Computed values

[hybrid DFT (HSE06)] Na3SbO4 in P2/c: theoretical band gap = 4.2 eV
[r²SCAN+rVV10] Sc3Zn2Al in Cmmm, no. 65, (010) facet: surface energy = 1.6 J/m²
[phonons at Γ and the response to a field (r²SCAN)] Ca3N2 in R-3c: static permittivity, as AMSET was given it = 15.5, polar phonon's effective energy = 61 meV
[DFT (r2SCAN)] MnPt7 in Fm-3m, no. 225, (111) facet: surface energy = 1.7 J/m²
[the spin-polarised Bethe-Salpeter equation (on G0W0's levels from HSE06)] Mg4VO5 in C2/m, no. 12: energy of the lowest d-d exciton by the Bethe-Salpeter equation = 1.43 eV
[Boltzmann equation in the hybrid HSE06, with Mg's mass set to 112.4] MgCd2ZnTe4 in I-4, temperature: 300, mass of: Mg, mass: 112.4: share of the lattice thermal conductivity that is tunnelling between modes at 300 K by the Boltzmann equation in HSE06, with one element's mass changed = 1.76 %, share of the heat-carrying phonons' scattering that is by four-phonon collisions at 300 K by the Boltzmann equation in HSE06, with one element's mass changed = 17.3 %, free path beyond which half of the heat is carried at 300 K by the Boltzmann equation in HSE06, with one element's mass changed = 158.3 nm, lattice thermal conductivity along a at 300 K by the Boltzmann equation in HSE06, with one element's mass changed = 5.61 W/(m K), lattice thermal conductivity along b at 300 K by the Boltzmann equation in HSE06, with one element's mass changed = 5.61 W/(m K), lattice thermal conductivity along c at 300 K by the Boltzmann equation in HSE06, with one element's mass changed = 5.21 W/(m K)
[DFT (r2SCAN)] Pt5InP in P4/mmm, no. 123, (113) facet: work function = 5.2 eV
[DFT (r2SCAN)] spinel MnSc2S4, (311) facet: surface energy = 0.8 J/m²
[r²SCAN, from the Fermi surface] AgZn3 in P63/mmc, no. 194: mean plasma frequency = 8.85 eV
[r²SCAN+rVV10] Bi2OSe2 in P4/nmm, no. 129: density = 8.24 g/cm³, energy above competing phases = 32 meV/atom, cohesive energy = 3.41 eV/atom
[DFT (r2SCAN)] Ca3PtIn3Ge2 in P-62m, no. 189: net moment = 0.0 μB per atom
[G₀W₀@r²SCAN] TlTi3S6 in P-3m1, no. 164: lifetime of electrons at 2 eV by G0W0 = 1.98 fs, inelastic mean free path of electrons at 2 eV by G0W0 = 0.3 nm, inelastic mean free path of electrons at 5 eV by G0W0 = 0.5 nm, lifetime of holes at 2 eV by G0W0 = 7.1 fs, inelastic mean free path of holes at 2 eV by G0W0 = 2.6 nm
[DFT (r2SCAN)] Ag2SnSeS2 in Cmc21, no. 36: electron-phonon coupling λ with 0.1 holes per atom in r2SCAN = 0.34, logarithmic mean energy of the phonons that couple with 0.1 holes per atom in r2SCAN = 7.4 meV, superconducting temperature by anisotropic theory with 0.1 holes per atom in r2SCAN = 0.1 K, superconducting temperature with 0.1 holes per atom in r2SCAN = 0.1 K
[DFT (r2SCAN)] ScHf3N4 in Pm-3m, no. 221, (100) facet: surface energy = 1.6 J/m²
[r²SCAN, intrinsic part, bands filled at 300 K] Ta3Cr8Al in P3m1: spin Hall conductivity in r2SCAN with the spin along its own flow = 78 ħ/e S/cm, spin Hall conductivity in r2SCAN = -206 ħ/e S/cm
[ensemble Monte Carlo (on r²SCAN's valleys corrected by HSE06, with an input set by hand)] Zn2SiS4 in I-42m, no. 121, bands: hse06, direction: fastest, kelvin: 300, field: 100, length: 50, mass: 0.375 (remark: with an input chosen by hand): mean velocity of electrons over their first 50 nm at 100 kV/cm = 0.76 10⁷ cm/s, electron mobility along the field by Monte Carlo = 110 cm²/(V s)
[Boltzmann equation in PBEsol] Zr3AuS in Cmcm, temperature: 300 (remark: without scattering by electrons; metallic, and in good metals electrons carry most of the heat; the lattice part leaves out scattering by electrons, so may be too high): mean lattice thermal conductivity at 300 K by the Boltzmann equation in PBEsol = 3.83 W/(m K), lattice thermal conductivity in its worst direction at 300 K by the Boltzmann equation in PBEsol = 2.43 W/(m K), ratio of the best direction's lattice thermal conductivity to the worst's at 300 K by the Boltzmann equation in PBEsol = 2.10
[DFT (r2SCAN)] Sc2Fe3Al in P63/mmc, no. 194: theoretical band gap = 0.0 eV
[hybrid DFT (HSE06)] hexagonal gallium(III) nitride: lattice thermal conductivity in its best direction at 300 K by the Boltzmann equation in HSE06 = 237.08 W/(m K), rise in the lattice thermal conductivity in HSE06 at 300 K with one isotope of each element = 36.0 %
[perturbation theory (r²SCAN)] Cu2SiSe3 in Cc, temperature: 600, bands: hse06, carriers: holes, doping: 19: electronic permittivity, as AMSET was given it = 10.2
[DFT (r2SCAN)] BaGeS3 in P21/c, no. 14: volume = 28 Å³ per atom
[DFT (r2SCAN)] Pb3SnO8 in Immm, no. 71, (010) facet: surface energy = 1.0 J/m²
[Ziman's formula (on r²SCAN's electron-phonon coupling, with PBEsol's spin-orbit correction)] Mg3TaIr4 in P4/mmm, no. 123: rise of the phonon-limited resistivity with temperature at 300 K = 0.360 % per K
[DFT (r2SCAN)] GeMo2O8 in P2/c, no. 13: volume = 11 Å³ per atom